## zinc-blende InP [F-43m], C on P's site next to S on P's site
r2SCAN results
energy of the lowest-lying structure found with net charge 0 and pair distance 5.91 Å, referenced to the closest pair: 0.08 eV

## PdAu4In2(110) slab [Cmmm], outermost layer half a layer of Au, subsurface AuIn
r2SCAN results
half the trace of the surface stress tensor (tensile positive): 1.2 N/m

## Ba4Ti3O10 [Fmm2], vacant Ba site, site 8c at 0 0.2 0.0, in the growth that favours it most
r2SCAN with HSE06 band edges results
remark: further charges may be stable
formation energy E_f of the defect with charge +2 for a Fermi level at the top of the valence band: 2.40 eV
formation energy E_f of the defect with charge 0 for a Fermi level at the top of the valence band: 3.69 eV
formation energy E_f of the defect with charge -2 for a Fermi level at the top of the valence band: 5.02 eV

## Ag3O(0001) slab [P-31m], outermost layer half a layer of O, subsurface 3 Ag
r2SCAN results
half the trace of the surface stress tensor (tensile positive): 1.1 N/m

## Ca0.35Sr0.65MoO4 [I41/a], randomly mixed alloy
r2SCAN results
mixing energy: 5.3 meV/atom
mixing enthalpy interaction parameter: 0.140 eV per shared site
density ρ: 4.55 g/cm³
relative volume of mixing ΔV_mix/V_Vegard: 0.1 %

## Gd2W4O15 [P21/c], (010) surface, ending in half a plane of O over O, O, W, O, half a plane of O and W
r2SCAN results
occupied surface-state energy referenced to the valence band top: 0.43 eV
half the trace of the surface stress tensor (tensile positive): 0.0 N/m

## Nd2BiN(100) slab [P4/nmm], outermost layer Nd2BiN, subsurface Nd2BiN
r2SCAN+rVV10 results
work function φ: 3.11 eV

## La4SiO8 [Pnma], N dopant on an O site, site 4c at 0.34 0.25 0.76
HSE06 results
ε(1+/0) − Ev: 0.67 eV
Ec − ε(1+/0): 5.03 eV
ε(0/1-) − Ev: 1.80 eV
Ec − ε(0/1-): 3.90 eV

## InGaZnO4 [P2/m], Al on Zn's site next to interstitial F, an ordered alloy
HSE06 results
remark: the host may rearrange around Al_Zn–F_i(+1); F_i can rearrange into a lower defect
binding energy of the complex (> 0 is attractive) for Al_{Zn}¹⁺ + F_{i}⁰ ⇌ (Al_{Zn}–F_{i})¹⁺: 0.33 eV

## NaPr2OsO6(010) slab [P21/c], outermost layer O, subsurface O, from the bulk band edges
HSE06 results
remark: 4f levels left out
ionization energy: 5.87 eV

## Ru3Al2Si3 [P-1], Si vacancy, site 2i at 0.27 0.03 0.52
DD-RSH-CAM results
ε(0/1-) − Ev: 0.00 eV
Ec − ε(0/1-): 0.42 eV
ε(1-/2-) − Ev: 0.00 eV
Ec − ε(1-/2-): 0.42 eV
ε(2-/3-) − Ev: 0.02 eV
Ec − ε(2-/3-): 0.40 eV

## BaAl2Te4 [P4/nbm], K on Ba's site, in the growth that favours it most
r2SCAN+rVV10 with HSE06 band edges results
remark: further charges may be stable
formation energy E_f of the defect with charge 0 for a Fermi level at the top of the valence band: 0.86 eV
formation energy E_f of the defect with charge -1 for a Fermi level at the top of the valence band: 1.03 eV

## Y3Au3Sb4 [I-43d], self-trapped hole
r2SCAN results
remark: no self-trapped carrier was found
E_trap: 0.00 eV

## CaCuSb [P63/mmc], Te dopant on a Sb site, in the growth that favours it most
r2SCAN with HSE06 band edges results
formation energy E_f of the defect with charge +1 for a Fermi level at the top of the valence band: 1.51 eV
formation energy E_f of the defect with charge 0 for a Fermi level at the top of the valence band: 1.79 eV

## Cu2Ga2TeSe3 [C2], (110) surface, ending in Cu over Se, from the bulk band edges
HSE06 results
ionization energy: 5.57 eV

## wurtzite-stannite Cu2ZnGeS4 [Pmn21], Zn vacancy, in the growth that favours it most
r2SCAN with HSE06 band edges results
remark: further charges may be stable
midgap formation energy: 0.74 eV